{"formula": "strontium stannate", "sg": "Imma, #74", "case": "Mo replacing Sn (Mo_Sn), 1 in every 8 substituted", "xc": "HSE", "remark": "doubtful: two programs disagree under PBEsol", "largest single-site spin moment (m_max) [Bohr magnetons]": 1.248}
{"formula": "CaCrO3", "case": "thin (001)-oriented layer, ~8 Å thick, outermost O replaced by S", "xc": "HSE", "largest single-site spin moment (m_max) [Bohr magnetons]": 2.485}